## gas-phase addition reaction of RuO$_4$ with SiH$_4$ giving RuH(O)$_3$(SiH$_3$O)
r²SCAN-D4//ωB97X-D3(BJ) results
remark: not checked against measurements; a species has a lower, rearranged form
ΔH of reaction at 298 K: 23.1 kJ/mol

## wurtzite GaN (P63mc), P on Ga's site, charge +2, no free-carrier scattering, 1e20 defects/cm³
HSE06 (partly with r²SCAN force constants) + T-matrix and Boltzmann transport results
remark: the same calculation in r2SCAN missed its lab check on dopants that give free carriers; the defect's scattering is probably a little low
in-plane (⊥ c) lattice thermal conductivity at 300 K: 152 W/m·K
c-axis lattice thermal conductivity κ$_L$ at 300 K: 143 W/m·K

## an isolated pair of neutral Sn and I atoms, lowest electronic state found, relative to the separate atoms
scalar-relativistic r²SCAN results
remark: not checked against measurements
interatomic potential energy U(r) at r = 0.8 Å: 760.5 eV
interatomic potential energy U(r) at r = 0.9 Å: 485.0 eV
interatomic potential energy U(r) at r = 1 Å: 308.6 eV
interatomic potential energy U(r) at r = 1.1 Å: 198.8 eV
interatomic potential energy U(r) at r = 1.2 Å: 130.6 eV
interatomic potential energy U(r) at r = 1.3 Å: 87.31 eV

## SiHN(C(CH$_3$)(NCH$_3$))(CH$_3$)* on Ru(10$\bar{1}$1)
rev-vdW-DF2 results
remark: some starts fell apart, so it may be short-lived
nearest-neighbour N_ads–Ru_surf distance: 2.11 Å
nearest-neighbour C_ads–Ru_surf distance: 2.12 Å
nearest-neighbour Si_ads–Ru_surf distance: 2.47 Å
longest carbon-nitrogen bond length in the adsorbate: 1.48 Å
d(C–C) in the adsorbate: 1.51 Å
N-Si bond length of the adsorbed species: 1.87 Å